Simulation summary

HSE06 on r²SCAN geometries run on a-InGaZnO4 at a low density of 5.53 g/cm³, O atom (bonded to 1 Ga and 2 Zn; 2.49 Å from the defect) at an O vacancy holding two H (charge 0; as two H on metals; the missing O was bonded to 2 In and 2 Zn; nearest metals In at 2.0 Å, Zn at 2.2 Å, In at 2.3 Å, Zn at 2.5 Å and Zn at 3.5 Å) (remark: such values missed their lab check; a learned potential made the glass) finished: ¹⁷O C_Q = 5.35 MHz